* C1 Ga1 Ti3 (C2/m), point defect Mg_Ti (next to 1 C), 1-in-18 replacement: DFT (PBEsol) mean density of states in a window of roughly ±0.4 eV centred on EF 0.737 states/eV per atom
* Ca4 Ir1 (Pm-3m), point defect Fe_Ir, 1-in-8 replacement: DFT (PBEsol) mean density of states in a window of roughly ±0.4 eV centred on EF 0.718 states/eV per atom, electron spin polarization in an energy window around EF -7.56 %, maximum local spin moment 2.481 μ_B
* As1 Co1 Ni1 (Pnma), point defect As_Co×, supercell of 24 atoms: DFT (PBEsol) mean density of states in a window of roughly ±0.4 eV centred on EF 0.685 states/eV per atom
* Ga1 Mg1 Pd1 (P-6m2): OFR2 (remark: doubtful) mean density of states in a window of roughly ±0.4 eV centred on EF 0.324 states/eV per atom
* Cu2 Sn1 Te3 (Cm), point defect Bi_Cu, 1-in-10 replacement: GAM mean density of states in a window of roughly ±0.4 eV centred on EF 0.304 states/eV per atom
* MoRu6Al5 (Immm): DFT (PBEsol) (remark: doubtful: it relaxed to a cell whose proportions differ from the given one's by over 8%) mean density of states in a window of roughly ±0.4 eV centred on EF 0.542 states/eV per atom
* Zr2Cu2Ga3 (P21/m), neutral Zr interstitial, 28-atom cell: DFT (PBEsol) mean density of states in a window of roughly ±0.4 eV centred on EF 0.411 states/eV per atom
* As1 Hf1 Rh1 (Pnma), point defect P_As, 1-in-8 replacement: DFT (PBEsol) (remark: doubtful) mean density of states in a window of roughly ±0.4 eV centred on EF 0.256 states/eV per atom
* Ga1 Pt2 Ti1 (Pmmn): r²SCAN+SOC mean density of states in a window of roughly ±0.4 eV centred on EF 0.527 states/eV per atom
* ScIrBi (F-43m), neutral Ar interstitial, 24-atom cell: WC mean density of states in a window of roughly ±0.4 eV centred on EF 0.744 states/eV per atom
* Co4 Ga3 Ge1 (R3): MS-PBEl mean density of states in a window of roughly ±0.4 eV centred on EF 0.686 states/eV per atom, electron spin polarization in an energy window around EF -31.17 %, maximum local spin moment 0.831 μ_B
* AuCu3-type UPb3 (Pm-3m), Ge substituting for Pb, 1 in 24: DFT (PBEsol) (remark: not the ground state) mean density of states in a window of roughly ±0.4 eV centred on EF 1.972 states/eV per atom, electron spin polarization in an energy window around EF 62.33 %, total spin magnetic moment of the cell 19.5 μ_B, maximum local spin moment 2.247 μ_B
* Au5Ag4 (I4/mmm), Cu substituting for Au (next to 4 Ag and 8 Au), 1 in 15: r2SCAN meta-GGA mean density of states in a window of roughly ±0.4 eV centred on EF 0.271 states/eV per atom
* Ti4CoZn3 (P4/mmm), neutral Co-on-Zn antisite (next to 8 Ti and 6 Zn), 32-atom cell: r²SCAN+rVV10 (remark: doubtful: the cells may be in different spin or electronic states, so their differences needn't come from the stated change) mean density of states in a window of roughly ±0.4 eV centred on EF 0.676 states/eV per atom, total spin magnetic moment of the cell 6.322 μ_B
* Ir1 Mo1 Ti1 Zr1 (F-43m), point defect H_i×, supercell of 32 atoms: HISS mean density of states in a window of roughly ±0.4 eV centred on EF 0.502 states/eV per atom
* ordered Sn0.4375Ge0.375Si0.1875 (P3m1): HSE06 hybrid DFT mean density of states in a window of roughly ±0.4 eV centred on EF 0.094 states/eV per atom
* Ag2 Pd1 Sc3 (P4/mmm), point defect V_Sc× (14-fold site), supercell of 24 atoms: optB88-vdW mean density of states in a window of roughly ±0.4 eV centred on EF 0.963 states/eV per atom
* Nb1 Ru6 Ti1 (P4/mmm): DFT (PBEsol) mean density of states in a window of roughly ±0.4 eV centred on EF 1.165 states/eV per atom
* Ge1 Pt7 (Fm-3m): r²SCAN+SOC mean density of states in a window of roughly ±0.4 eV centred on EF 0.888 states/eV per atom
* Au4 Y1 (C2/m), point defect Cd_Au, 1-in-24 replacement: DFT (PBEsol) mean density of states in a window of roughly ±0.4 eV centred on EF 0.246 states/eV per atom
* ordered Ta0.5Nb0.5C (P-1), point defect V_C× (site 1 of 5), supercell of 32 atoms: r²SCAN+D3(BJ)-ATM+SOC mean density of states in a window of roughly ±0.4 eV centred on EF 0.342 states/eV per atom
* Sr2CaPt7Al2 (R-3m), Cd substituting for Al, 12.5% Cd: r²SCAN+SOC mean density of states in a window of roughly ±0.4 eV centred on EF 0.410 states/eV per atom
* Fe1 Mn1 Si1 (P-62m), point defect Al_Fe, 16.7% Al substitution: rev-vdW-DF2 mean density of states in a window of roughly ±0.4 eV centred on EF 0.629 states/eV per atom, electron spin polarization in an energy window around EF -17.96 %, total spin magnetic moment of the cell 24.18 μ_B, maximum local spin moment 2.789 μ_B
* Mg2Sc2Au3Zn (P-4m2), neutral Au-on-Zn antisite, 32-atom cell: r2SCAN meta-GGA mean density of states in a window of roughly ±0.4 eV centred on EF 0.471 states/eV per atom
* Al3 Au1 Hf3 Ni1 Pd1 (P3), point defect Hf_Al×, supercell of 27 atoms: HSE06 hybrid DFT mean density of states in a window of roughly ±0.4 eV centred on EF 0.381 states/eV per atom
* Co1 Ti1 (Pm-3m): r2SCAN meta-GGA mean density of states in a window of roughly ±0.4 eV centred on EF 0.641 states/eV per atom, electron spin polarization in an energy window around EF 63.44 %, maximum local spin moment 1.389 μ_B
* Ti2WNb2C5 (R3m), Hf substituting for Nb (site 2 of 2), 1 in 8: optB88-vdW (remark: doubtful: the cells may differ in a second way, such as a distortion that only some of them made, so their differences needn't come from the stated change) mean density of states in a window of roughly ±0.4 eV centred on EF 0.305 states/eV per atom
* Ga1 Ge1 Mn1 (P4/nmm), point defect Pb_Ge, 12.5% Pb substitution: r2SCAN meta-GGA mean density of states in a window of roughly ±0.4 eV centred on EF 0.437 states/eV per atom, electron spin polarization in an energy window around EF -27.40 %, total spin magnetic moment of the cell 26.68 μ_B, maximum local spin moment 3.571 μ_B
* Ag1 In3 Ti12 (P4/mmm): vdW-DF-C09 mean density of states in a window of roughly ±0.4 eV centred on EF 1.358 states/eV per atom
* Au2 Nb1 (I4/mmm), point defect Hf_Nb, 1-in-9 replacement: r2SCAN meta-GGA mean density of states in a window of roughly ±0.4 eV centred on EF 0.618 states/eV per atom
* Ga1 Ge1 La1 Rh2 (I4mm), point defect Ge_Rh×, supercell of 25 atoms: HSE06 hybrid DFT mean density of states in a window of roughly ±0.4 eV centred on EF 0.431 states/eV per atom
* Co2 Si3 Ti2 Zr1 (Cmcm): DFT-LDA mean density of states in a window of roughly ±0.4 eV centred on EF 0.789 states/eV per atom